Q: What does r²SCAN give for Mg₃AuZn₂ in Cmmm, #65?
A: The cell volume per atom is 17.4 Å3/atom.

Task: estimate the r2SCAN+U result for Li₂MnSiO₄(CO₃) in P2₁/m, #11.
Answer: cell volume per atom 10.6 Å3/atom

Task: estimate the r²SCAN result for TiVWAl in F-43m, #216.
Answer: cell volume per atom 15.2 Å3/atom

Task: estimate the r²SCAN result for La₃Mg₃PdPt₂ in P-62m, #189.
Answer: cell volume per atom 23.7 Å3/atom

Task: estimate the r2SCAN+rVV10 result for C₁₁H₁₀N₂O₃ in P-1, #2.
Answer: cell volume per atom 9.2 Å3/atom

Q: What does r²SCAN give for Zr₇As₂P₂ in Imm2, #44?
A: The cell volume per atom is 19.5 Å3/atom.

Q: What does r²SCAN give for Hf₂Fe₂Ir₂GaAl in P-4m2, #115?
A: The cell volume per atom is 14.5 Å3/atom.

Q: What does r²SCAN give for LaNiPuS₄ in P2₁/m, #11?
A: The cell volume per atom is 20.9 Å3/atom.